| Crystal | Case | Theory | Remark | ΔE_seg for the lowest-energy segregation site, bulk WSi2 substitutional reference (negative = attractive) [eV] |
|---|---|---|---|---|
| As_Si substitutional defect at the (112) symmetric [1-10]-tilt grain boundary in C11b WSi2 | one solute per 0.82 nm² of boundary area | DFT (PBEsol) | not checked against measurements; the solute relaxes over 1 Å off that site | -0.75 |
| Si_W substitutional defect at the coincidence-site interface of tetragonal-phase WSi2(110) and N-terminated TiN(111) | antisite coverage of 1 per 0.71 nm², lattice matching 4:9 (surface cells), θ = 0.2°, ε(TiN) = 1.2%, 0.4% | DFT (PBEsol) | not checked against measurements; an idealized interface, with no sites tried inside the TiN; the antisite atom relaxes over 1 Å off that site | -4.92 |